compound  symmetry  system  functional  remark  result
LaCuGe  P63/mmc, No. 194  -  DFT (PBEsol)  -  heat of formation -0.67 eV atom⁻¹
MoSTe  R3m, No. 160  -  hybrid DFT (HSE06)  -  theoretical bandgap 0.78 eV
Na3In2CoO6  C2/m, No. 12  -  GLLB-SC  -  theoretical bandgap 3.06 eV
AuGa  -  film, in (001) orientation,, around 13 angstroms thick, outermost gallium swapped out for tin  RPBE  doubtful  work function 4.16 eV
RuNi  -  film, in (110) orientation,, ≈9-Å-thick layer, film plane {100} in the underlying cubic frame, outermost Ru exchanged for Fe  DFT (PBE)  -  average distance from each atom to its closest neighbor 2.508 angstrom; thickness d from the bottommost to the topmost atom 7.192 angstrom; separation between a replacement atom and the closest atom in the rest of the thin film 2.527 angstrom
bixbyite In2O3  Ia-3, No. 206  substitutional cadmium impurity at the indium site (site 2 of 2), 1-in-16 replacement  DFT (PBEsol)  -  substitution energy E_sub 3.04 eV
Mg2Ir5NiB2  P4/mbm  -  PET-OMat-S (machine-learned potential)  -  heat of formation -0.39 eV atom⁻¹
C15 ZrV2  Fd-3m, No. 227  -  DFT (r2SCAN)  -  density of states N(E) averaged over approximately EF ± 0.4 eV 1.828 states/eV per atom
Sb6SSe4Te4  Cm, No. 8  -  r2SCAN+D3(BJ)  -  unit cell dimension a 7.150 angstrom; b 12.37 angstrom; c-axis lattice parameter 10.25 angstrom
MnFe2Ni5  Cmmm, No. 65  substitutional aluminum impurity at the iron site (site 1 of 2), x_Al = 12.5%  DFT (PBEsol)  -  unit cell dimension a 4.971 angstrom; b 6.969 angstrom; c-axis lattice parameter 5.009 angstrom; average distance from the dopant site to its 12 nearest neighbors 2.500 angstrom; relative change in mean atomic volume 0.396 %
TaNbCo3Ga  P-6m2, No. 187  -  MACE-MPA-0 (machine-learned potential)  -  heat of formation -0.28 eV atom⁻¹
half-Heusler YNiBi  F-43m  (110) surface, 6.8 Å film  DFT (PBEsol)  -  average distance from each atom to its closest neighbor 2.677 angstrom; film thickness measured between the outermost atomic centers 4.869 angstrom; minimum interatomic distance 2.583 angstrom